underdense amorphous InGaZnO4 of density 4.75 g/cm³, O atom (neighbours Ga at 1.83 Å (which has 4 O), Ga at 1.84 Å (4 O), Zn at 2.03 Å (4 O)), defect-free, quenched sample 2; r2SCAN meta-GGA (remark: not checked against measurements; a learned potential made the glass); initial-state O 1s binding-energy shift (relative to its element's mean in the defect-free film) 0.45 eV